First-principles data

sublimation 1/2 In2(dmae)2(Me)4(s) → InC6H16NO(g), molecular crystal, space group Pna21 by PBE0-D4//rev-vdW-DF2 (remark: the same calculation in rev-vdW-DF2 missed its lab check on differences between like compounds) → ΔE_sub (static, no vibrations) 128.2 kJ mol⁻¹, Δ_subH at 298 K 122.9 kJ mol⁻¹